{"compound": "Al2Ba5Er2O13Zr (0001)", "space_group": "P63/mmc", "system": "top layer half a plane of BaO, then Al", "method": "DFT (r2SCAN)", "remark": "4f levels left out", "calculated energy gap at the surface [eV]": 2.46}
{"compound": "LaO6Y3 (111)", "space_group": "Ia-3", "system": "top layer 3 O, then 6 O", "method": "DFT (r2SCAN)", "calculated energy gap at the surface [eV]": 3.50}
{"compound": "N2O3Ti3 (110)", "space_group": "Cmcm", "system": "top layer 2 N, then O", "method": "DFT (r2SCAN)", "calculated energy gap at the surface [eV]": 1.86}
{"compound": "KCuO2", "space_group": "Cmcm", "system": "(110) surface, ending in K over 2 O", "method": "DFT (r2SCAN)", "calculated energy gap at the surface [eV]": 1.16}
{"compound": "B12Cs2H12 (331)", "space_group": "Fm-3", "system": "top layer H, then half a plane of H, BH (out of B2H), H (out of BH), B (out of BH), B (out of B2H), B, CsH, half a plane of H, B, B, H and B", "method": "DFT (r2SCAN)", "calculated energy gap at the surface [eV]": 5.46}
{"compound": "HfS2 (110)", "space_group": "Fd-3m", "system": "top layer half a plane of HfS2, then HfS2", "method": "DFT (r2SCAN)", "calculated energy gap at the surface [eV]": 0.81}
{"compound": "ZnH2Se2O8", "space_group": "P21/c", "system": "(001) surface, ending in O over H, O (out of SeO), Se (out of SeO), O and O", "method": "DFT (r2SCAN)", "calculated energy gap at the surface [eV]": 3.38}
{"compound": "Sr2Sn(OH)8", "space_group": "P21/c", "system": "(100) surface, ending in H (out of OH) over O, H, O (out of OH) and Sr", "method": "DFT (r2SCAN)", "calculated energy gap at the surface [eV]": 3.90}
{"compound": "BaS3 (001)", "space_group": "P-421m", "system": "top layer 2 S, then S", "method": "r²SCAN+rVV10", "calculated energy gap at the surface [eV]": 1.36}
{"compound": "KLaFe(CN)6", "space_group": "P-31c", "system": "(10-11) surface, ending in half a plane of FeN2 over K", "method": "DFT (r2SCAN)", "calculated energy gap at the surface [eV]": 1.10}
{"compound": "ceria (CeO2)", "space_group": "Fm-3m", "system": "(110) surface, ending in CeO2 over CeO2", "method": "DFT (r2SCAN)", "calculated energy gap at the surface [eV]": 1.85}
{"compound": "CdCu2GeS2Se2 (101)", "space_group": "C2", "system": "top layer CuS, then CdGeSe2", "method": "DFT (r2SCAN)", "calculated energy gap at the surface [eV]": 0.44}
{"compound": "Au2F8Sn (1-11)", "space_group": "P-1", "system": "top layer F, then F and AuF", "method": "r²SCAN+rVV10", "calculated energy gap at the surface [eV]": 1.39}
{"compound": "thortveitite-type Mn2O7P2 (11-1)", "space_group": "C2/m", "system": "top layer half a plane of O, then O and Mn", "method": "r²SCAN+U", "calculated energy gap at the surface [eV]": 3.39}
{"compound": "P2S6Sn2 (011)", "space_group": "P21/c", "system": "top layer SnS, then 2 S", "method": "DFT (r2SCAN)", "calculated energy gap at the surface [eV]": 2.02}
{"compound": "LiSrSb", "space_group": "Pnma", "system": "(101) surface, ending in Li over Sb", "method": "r²SCAN+rVV10", "calculated energy gap at the surface [eV]": 1.00}